First-principles data

According to r²SCAN, ordered NiSb0.25As0.75 (#11) has a volume of 14.9 Å^3/atom.